Crystal & Space group & Theory & Remark & Result \\
\hline
SrAg2GeSeS3 & P1, no. 1 & r2SCAN & signs depend on the cell's orientation & Pockels coefficient (r32) 1.64 pm/V; Pockels coefficient (r31) 1.32 pm/V; Pockels coefficient (r51) -0.67 pm/V; Pockels coefficient (r52) 0.62 pm/V; Pockels coefficient (r42) 0.61 pm/V; Pockels coefficient (r41) -0.47 pm/V \\
SbP3O9 & Cc, no. 9 & r2SCAN & signs depend on the cell's orientation & Pockels coefficient (r51) -1.22 pm/V; Pockels coefficient (r13) -0.63 pm/V; Pockels coefficient (r42) -0.57 pm/V; Pockels coefficient (r23) 0.14 pm/V \\
BiB2O4(OH) & P31, no. 144 & r2SCAN & signs depend on the cell's orientation & Pockels coefficient (r33) -7.16 pm/V; Pockels coefficient (r13) -5.25 pm/V; Pockels coefficient (r22) 2.23 pm/V; Pockels coefficient (r51) -1.40 pm/V; Pockels coefficient (r11) -1.04 pm/V; Pockels coefficient (r41) 0.87 pm/V \\
CdSiAsP & Cc, no. 9 & r2SCAN & signs depend on the cell's orientation & Pockels coefficient (r13) 3.55 pm/V; Pockels coefficient (r23) -3.52 pm/V; Pockels coefficient (r51) 3.48 pm/V; Pockels coefficient (r42) -3.46 pm/V; Pockels coefficient (r11) -0.28 pm/V; Pockels coefficient (r31) 0.23 pm/V \\
Zn2SiO4 (zinc silicate) & I-42d, no. 122 & r2SCAN & signs depend on the cell's orientation & Pockels coefficient (r63) -0.18 pm/V; Pockels coefficient (r41) -0.01 pm/V \\
benitoite-type barium zirconium silicate & - & r2SCAN & signs depend on the cell's orientation & Pockels coefficient (r22) -1.46 pm/V \\
SrLa2F8 & Cm, no. 8 & r2SCAN & signs depend on the cell's orientation & Pockels coefficient (r13) 0.81 pm/V; Pockels coefficient (r11) -0.70 pm/V; Pockels coefficient (r33) 0.27 pm/V; Pockels coefficient (r21) -0.22 pm/V; Pockels coefficient (r53) 0.20 pm/V; Pockels coefficient (r42) -0.16 pm/V \\
Mg2GaSbO6 & R3 & r2SCAN & signs depend on the cell's orientation & Pockels coefficient (r13) -1.32 pm/V; Pockels coefficient (r33) 0.40 pm/V; Pockels coefficient (r51) 0.34 pm/V; Pockels coefficient (r11) -0.32 pm/V; Pockels coefficient (r22) -0.25 pm/V; Pockels coefficient (r41) 0.13 pm/V \\